InGaAlP3 (P3m1, trigonal), +2.4% [1-100]/[0001] shear strain | GGA-PBE | mean nearest-neighbor separation 2.405 Å | min. P–1NN distance 2.374 Å | maximum distance from P to its first-shell neighbors 2.578 Å